- delafossite CoCuO$_{2}$ in No. 166, gap: HSE06, wavelength: 246, period: 100, width: 30, height: 150: Meep, on r2SCAN+U with the gap of HSE06 wire-grid polarizer extinction ratio at 246 nm 48.0 dB, optical transmission through the wire-grid polarizer (WGP) at 246 nm 39 %